Q: What does r²SCAN give for a substitutional lithium impurity at the gallium site in β-Ga2O3 (Ga site surrounded by 6 O atoms averaging 2.00 Å away, m_tot(q = -1) = 1 μB, m_tot(q = -2) = 0 μB, q = -1 not in its ground-state configuration) (remark: the host also self-traps holes; such barriers missed their lab check, and real ones can be far lower)?
A: The Marcus capture barrier (hole capture at charge -2) is 0.03 eV.

Task: estimate the HISS result for boron in an interstitial position in monoclinic HfO2 (net magnetization 0 μB (q = +3), 1 μB (q = +2), metastable geometry for q = +3) (remark: one charge is never the lowest (negative U); the host also self-traps holes; from an extrapolated curve; such barriers missed their lab check, and real ones can be far lower).
Answer: Marcus capture barrier (hole capture at charge +2) 0.89 eV

Task: estimate the DD-r²SCAN result for hydrogen in an interstitial position adjacent to oxygen in an interstitial position in beta-Si3N4 (net magnetization 1 μB (q = 0), 0 μB (q = -1), metastable geometry for q = 0) (remark: one charge is never the lowest (negative U); from an extrapolated curve; such barriers missed their lab check, and real ones can be far lower).
Answer: Marcus capture barrier (electron capture at charge 0) 2.38 eV, classical capture barrier from the configuration-coordinate curves (hole capture at charge -1) 0.01 eV and Marcus capture barrier (hole capture at charge -1) 0.01 eV

Task: estimate the HSE06 result for nickel in an interstitial position in hexagonal GaN (spin magnetic moments of 1 and 0 μB in charge states +1 and 0, respectively) (remark: such barriers missed their lab check, and real ones can be far lower).
Answer: Marcus capture barrier (electron capture at charge +1) 0.00 eV and Marcus capture barrier (hole capture at charge 0) 0.74 eV

Task: estimate the DD-r²SCAN result for Au on Si's site next to Te on Si's site in diamond cubic Si (space group Fd-3m) (net spin 1 μB at charge 0 and 0 μB at charge -1) (remark: the carrier changes its orbital on the way; such barriers missed their lab check, and real ones can be far lower).
Answer: Marcus capture barrier (electron capture at charge 0) 0.02 eV and Marcus capture barrier (hole capture at charge -1) 1.10 eV

Q: What does HISS give for a substitutional zinc impurity at the silicon site in α-quartz SiO2 (space group P3_221) (net magnetization 1 μB (q = +1), 0 μB (q = 0), metastable geometry for q = +1) (remark: it has rearranged away from the named sites; the same atoms are lower as another defect; one vibration describes it poorly; the carrier changes its orbital on the way; such barriers missed their lab check, and real ones can be far lower)?
A: The Marcus capture barrier (hole capture at charge 0) is 0.01 eV.

Task: estimate the HSE06 result for interstitial B in zinc-blende SiGe (space group F-43m) (an ordered alloy, net spin 1 μB at charge 0 and 0 μB at charge -1, in a metastable form at charge -1) (remark: one charge is never the lowest (negative U); a lower electronic state was found; other motions may carry the capture; such barriers missed their lab check, and real ones can be far lower).
Answer: Marcus capture barrier (hole capture at charge -1) 0.37 eV

Task: estimate the r²SCAN result for oxygen in an interstitial position in 4H-SiC (space group P6_3mc) (net magnetization 1 μB (q = -1), 0 μB (q = -2), metastable geometry for q = -1) (remark: one charge is never the lowest (negative U); the carrier changes its orbital on the way; from an extrapolated curve; such barriers missed their lab check, and real ones can be far lower).
Answer: Marcus capture barrier (electron capture at charge -1) 0.91 eV and Marcus capture barrier (hole capture at charge -2) 0.00 eV

Q: What does HSE06 give for a substitutional bromine impurity at the oxygen site in alpha-Al2O3 (net magnetization 1 μB (q = +4), 2 μB (q = +3), metastable geometry for q = +3) (remark: it has rearranged away from the named sites; one charge is never the lowest (negative U); the spin is unsure; an unsure charge correction; such barriers missed their lab check, and real ones can be far lower)?
A: The Marcus capture barrier (electron capture at charge +4) is 2.30 eV, the classical capture barrier from the configuration-coordinate curves (hole capture at charge +3) is 0.08 eV and the Marcus capture barrier (hole capture at charge +3) is 0.07 eV.

Task: estimate the HSE06 result for O on Ge's site in diamond-cubic Ge (space group Fd-3m) (net spin 0 μB at charge 0 and 1 μB at charge -1) (remark: it has rearranged away from the named sites; such barriers missed their lab check, and real ones can be far lower).
Answer: Marcus capture barrier (electron capture at charge 0) 0.28 eV and Marcus capture barrier (hole capture at charge -1) 0.11 eV

Task: estimate the HSE06 result for nitrogen in an interstitial position in monoclinic InGaZnO4 (space group P2/m) (cation-ordered structure, total magnetic moment 1 μB for q = +2 and 2 μB for q = +1, metastable configuration at q = +2) (remark: one charge is never the lowest (negative U); from an extrapolated curve; such barriers missed their lab check, and real ones can be far lower).
Answer: Marcus capture barrier (electron capture at charge +2) 0.04 eV, classical capture barrier from the configuration-coordinate curves (hole capture at charge +1) 0.16 eV and Marcus capture barrier (hole capture at charge +1) 0.15 eV

Q: What does DD-r²SCAN give for a vacancy of C in C (space group Fd-3m) (net spin 3 μB at charge -1 and 2 μB at charge -2) (remark: such barriers missed their lab check, and real ones can be far lower)?
A: The Marcus capture barrier (electron capture at charge -1) is 0.59 eV.

Task: estimate the DD-r²SCAN result for Li on In's site in zinc-blende InP (space group F-43m) (net spin 1 μB at charge -1 and 0 μB at charge -2) (remark: from an extrapolated curve; such barriers missed their lab check, and real ones can be far lower).
Answer: Marcus capture barrier (electron capture at charge -1) 1.35 eV, classical capture barrier from the configuration-coordinate curves (hole capture at charge -2) 0.12 eV and Marcus capture barrier (hole capture at charge -2) 0.06 eV

Task: estimate the HISS result for Y on Al's site next to a vacancy of Al in wurtzite AlN (space group P63mc) (net spin 2 μB at charge +1 and 3 μB at charge 0, in a metastable form at charge 0) (remark: the same atoms are lower as another defect; a lower electronic state was found; such barriers missed their lab check, and real ones can be far lower).
Answer: Marcus capture barrier (electron capture at charge +1) 0.41 eV and Marcus capture barrier (hole capture at charge 0) 1.26 eV

Q: What does r²SCAN give for a substitutional silver impurity at the zinc site in wurtzite ZnO (space group P6_3mc) (spin magnetic moments of 1 and 0 μB in charge states 0 and -1, respectively) (remark: from an extrapolated curve; such barriers missed their lab check, and real ones can be far lower)?
A: The Marcus capture barrier (electron capture at charge 0) is 0.03 eV, the classical capture barrier from the configuration-coordinate curves (hole capture at charge -1) is 0.00 eV and the Marcus capture barrier (hole capture at charge -1) is 0.00 eV.

Task: estimate the r²SCAN result for a substitutional lithium impurity at the zirconium site in monoclinic ZrO2 (spin magnetic moments of 1 and 0 μB in charge states 0 and -1, respectively) (remark: from an extrapolated curve; such barriers missed their lab check, and real ones can be far lower).
Answer: Marcus capture barrier (electron capture at charge 0) 0.86 eV